DFT results

[r2SCAN+U] Fe2VO4 in P2_1/m: formation energy from the elements = -1.9 eV per atom
[r²SCAN] Mg2Zn2SiN4 in Pbca: formation energy from the elements = -0.7 eV per atom
[r2SCAN+rVV10] Mo3S4 in R-3: formation energy from the elements = -0.8 eV per atom
[r2SCAN+rVV10] Au2IrWSe6 in P1: formation energy from the elements = -0.2 eV per atom
[r2SCAN+rVV10] ZrRuP2 in Cmcm: formation energy from the elements = -0.9 eV per atom
[r2SCAN+rVV10] Sc3TiMnP5 in P3m1: formation energy from the elements = -1.4 eV per atom
[HSE06+D3] Rh(CO2)(CO3) in P3: formation energy from the elements = -1.2 eV per atom
[r²SCAN] BaVC in P2/c: formation energy from the elements = -0.3 eV per atom
[rev-vdW-DF2] TiSe5 in Cmcm: formation energy from the elements = -0.6 eV per atom
[r²SCAN] SiI4 in Pbcn: formation energy from the elements = -0.4 eV per atom [measured: SiI4 (Pa-3): formation enthalpy = -189.5 kJ/mol (298 K)]
[r²SCAN] SrLa3SbSe4 in P-1: formation energy from the elements = -2.1 eV per atom
[r²SCAN] K8MnGa4Al3O16(OH)4 in P1: formation energy from the elements = -2.0 eV per atom
[r2SCAN+rVV10] NiSi2S5 in P21: formation energy from the elements = -0.6 eV per atom
[r²SCAN] CoRh2 in Pnma: formation energy from the elements = 0.0 eV per atom
[r²SCAN] V8WGe in R-3m, nonmagnetic calculation: formation energy from the elements = -0.1 eV per atom
[r2SCAN+rVV10] ZnGa2HfS6 in P1: formation energy from the elements = -1.1 eV per atom